Task: estimate the r2SCAN result for SmCdGa (P-62m, #189) (remark: 4f moments left out).
Answer: total magnetic moment per atom 0.00 Bohr magnetons per atom

Task: estimate the r2SCAN result for SnMoO4 (I41md, #109).
Answer: total magnetic moment per atom 0.33 Bohr magnetons per atom

Q: What does r2SCAN+rVV10 give for Hg11Tl (P6/mmm, #191)?
A: The total magnetic moment per atom is 0.00 Bohr magnetons per atom.

Task: estimate the r2SCAN result for Mg2Rh3Sb (P-3m1, #164).
Answer: total magnetic moment per atom 0.00 Bohr magnetons per atom

Q: What does HSE06 give for LaCrO3 (Pnma)?
A: The total magnetic moment per atom is 0.00 Bohr magnetons per atom.

Task: estimate the r2SCAN result for AlPO4 (I-4, #82).
Answer: total magnetic moment per atom 0.00 Bohr magnetons per atom

Q: What does HSE06+D3 give for K2NaBP2 (C2/m, #12)?
A: The total magnetic moment per atom is 0.00 Bohr magnetons per atom.

Task: estimate the BEEF-vdW result for GdCuGa2 (Cmcm, #63).
Answer: total magnetic moment per atom 1.79 Bohr magnetons per atom

Task: estimate the r2SCAN result for Na2MgTe2 (Ibam, #72).
Answer: total magnetic moment per atom 0.00 Bohr magnetons per atom

Q: What does r2SCAN+rVV10 give for TlNd4Te3 (I4/mmm, #139) (remark: 4f moments left out)?
A: The total magnetic moment per atom is 0.00 Bohr magnetons per atom.

Q: What does PBEsol give for Zr3AsTe3 (P21/m, #11)?
A: The total magnetic moment per atom is 0.00 Bohr magnetons per atom.

Task: estimate the r2SCAN+rVV10 result for Ho2RhCu (P21/m) (remark: 4f moments left out).
Answer: total magnetic moment per atom 0.00 Bohr magnetons per atom